Calculated properties

hexagonal In4AuAg in P-6m2, hexagonal, 1/1 SL by HSE12s -> volume 22.9 Å³ per atom
tetragonal RhMn3Zr4 in P4/mmm, tetragonal by LAK (remark: doubtful: it includes the strain energy of another functional's geometry) -> formation energy -0.18 eV per atom